Computed values

## c-boron monoarsenide, O interstitial, neutral
PBEsol results
remark: from a small supercell, whose images affect the defect strongly
minimum oxygen–boron separation r_min: 1.39 Å
minimum oxygen–arsenic separation r_min: 1.74 Å
2nd shortest O-As interatomic distance around O: 2.35 Å
distance from O to each of its 2nd to 3rd closest B neighbors: 2.65 Å